Computed values

PBEsol predicts that the (001) surface plane of platinum digermanide (Pnnm, No. 58) (film thickness 7.3 Å) has a mean distance to the nearest neighbour of 2.454 Å, a distance between the film's outermost nuclei of 5.614 Å and a shortest distance between two atoms of 2.422 Å.
LDA gives a sheet of SnGeSe2 (P21/m) (2 layers) a cleavage energy of 0.39 J/m2.
PBEsol gives the neutral hydrogen interstitial in rutile-type iridium dioxide (simulation box of 24 atoms) a largest shift of a host atom of 0.302 Å.
r2SCAN+rVV10 predicts that a 2D sheet of CdI2-type ferrous iodide (2 layers thick) (remark: not the ground state) has a magnetic moment of 1.33 μB/atom.
PBE gives BaO6SrZr2 (Fm-3m, No. 225) a formation energy of -3.27 eV/atom.
r2SCAN+D3(BJ) gives BrCl3Ti (P1, No. 1) (remark: doubtful) an electron effective mass of 5.00 m_e.
PBE predicts that chlorine substituting for sulfur in a sheet of hafnium disulphide (substitution level 1/24) (remark: doubtful) has a net spin moment of the cell of 0.250 μB and a largest spin moment on one atom of 0.013 μB.
PBEsol predicts that carbon substituting for nitrogen (next to 1 Ge and 2 Sn) in ordered Sn1.5Ge1.5N4 (P-6, No. 174) (substitution level 1/16) has a net spin moment of the cell of 1 μB and a largest spin moment on one atom of 0.368 μB.
PBE gives As2MnO8Sn (C2/m, No. 12) a largest spin moment on one atom of 4.431 μB.
PBEsol gives a neutral tantalum-on-hafnium antisite defect in C5Hf2Ta3 (C2/m, No. 12) (simulation box of 30 atoms) a density of states within about 0.4 eV of the Fermi level of 0.271 states/eV per atom.
PBEsol predicts that N3NbTiZr (Fmm2, No. 42) has a volume of 10.6 Å³/atom.
PBE+D3(BJ) gives Pt3Se4Te2 (P3m1, No. 156) a volume of 21.1 Å³/atom.
PBE0@PBE gives the (001) surface plane of ordered Ge0.25Si0.75 (P2/m, No. 10) (H-terminated 13.4 Å slab) a calculated smallest direct gap of 1.965 eV.
r2SCAN gives a neutral sodium-site vacancy in Cl8Li2MnNa4 (I4/mmm, No. 139) (simulation box of 30 atoms) a net spin moment of the cell of 9 μB and a largest spin moment on one atom of 4.052 μB.
PBE+D3 predicts that the (010) surface plane of ordered Ga0.5Al0.5N (Cm, No. 8) (film thickness 7.9 Å) has an electron affinity of 3.45 eV.
PBE predicts that a 2D sheet of Br4CaCd has a calculated band gap of 3.32 eV.
PET-OMAD-S (machine-learned potential) predicts that the (11-20) surface of EuGe2-type CaSi2 (P-3m1) (11.6 Å film) has a surface energy of 0.75 J/m2.
PBEsol gives the (11-20) surface of delafossite CuGaO2 (R-3m) (5.9 Å film) an electron affinity of 4.14 eV.
PET-OMat-S (machine-learned potential) gives Al2As3Ga5Sb4 (R3m, No. 160) an elastic constant C44 of 27.45 GPa, a Poisson's ratio (Hill average) of 0.246 and a Vickers hardness (empirical estimate) of 4.548 GPa.
PBE predicts that the (100) surface plane of orthorhombic manganese monophosphide (film thickness 7.8 Å) has a magnetic moment of 1.00 μB/atom.
LDA gives Br4ClI3In4Tl4 (I4mm, No. 107) a formation energy of -0.87 eV/atom.
PBEsol gives Ag3CdSnZn3 (Pmm2, No. 25) a lattice constant a of 3.096 Å, a lattice constant b of 8.460 Å and a lattice constant c of 5.445 Å.
HSE06@PBE predicts that a slab model of the (11-20) surface of ordered Ga0.5Al0.5As (roughly 8 Å in thickness, corresponding to a {110} face of the cubic parent) has an electron affinity of 3.85 eV.
In experiments on undoped Mg2SiO4 (forsterite, olivine, Pnma), the band gap is 8.8 eV (approximate). r2SCANh predicts that silver substituting for magnesium in dimagnesium silicate (Fd-3m, No. 227) (substitution level 1/16) has a calculated widest gap near the Fermi level of 4.235 eV, a calculated gap between filled and empty levels of 0.000 eV, a net spin moment of the cell of 1 μB and a largest spin moment on one atom of 0.411 μB.
LDA gives a slab model of the (100) surface of Au3K2 (roughly 7 angstroms thick) (remark: doubtful) a density of states within about 0.2 eV of the Fermi level of 0.331 states/eV per atom.
PBEsol predicts that Cd2AsCl (R3m) (remark: without LO-TO splitting) has a highest zone-center phonon of 225 cm-1.
PBE+D3(BJ) gives cadmium substituting for indium in ordered In0.5Ga0.5S (P-6m2, No. 187) (substitution level 1/8) a lattice constant a of 3.747 Å, a lattice constant c of 15.43 Å, a mean distance from the doped site to its 4 nearest neighbours of 2.576 Å and a change in volume per atom of -1.247 %.
WC predicts that a neutral palladium-on-cadmium antisite defect in CdLi2Pd (Fm-3m, No. 225) (simulation box of 32 atoms) has a density of states within about 0.4 eV of the Fermi level of 0.303 states/eV per atom.
PBE gives the (100) surface of YSc2In2N5 (C2/m) (14.0 Å film) (remark: doubtful: it includes the strain energy of another functional's geometry) a surface energy of 2.17 J/m2.
PET-MAD-S 1.6+D3(BJ) (machine-learned potential) predicts that the (100) surface plane of Cd2Te3Zn (I-4m2, No. 119) (film thickness 4.6 Å) has a surface energy of 0.35 J/m2.
WC gives iron substituting for tungsten (site 2 of 2) in ordered W0.75Mo0.25Se2 (P-6m2, No. 187) (substitution level 1/9) a net spin moment of the cell of 2 μB and a largest spin moment on one atom of 1.433 μB.
PBEsol predicts that Si substituting for As (site 2 of 2) in KNaMg2As2 (Pmm2) (under -1.5% of biaxial strain in the (100) plane, 1 in 8) has a calculated widest gap near the Fermi level of 0.847 eV and a calculated gap between filled and empty levels of 0.000 eV.